a-InGaZnO4 model prepared by cooling at 3 K/ps, O atom (bonded to 1 Ga and 3 Zn; 3.21 Å from the defect) at an O vacancy (charge 0; the missing O was bonded to 1 In, 1 Ga and 2 Zn; nearest metals In at 1.5 Å, Ga at 1.8 Å, Zn at 2.2 Å, Zn at 2.7 Å and Ga at 3.5 Å) by LAK on r2SCAN geometries (remark: such values missed their lab check; a learned potential made the glass; includes a lasting rearrangement of the glass) -> quadrupole coupling C_Q of ¹⁷O -2.68 MHz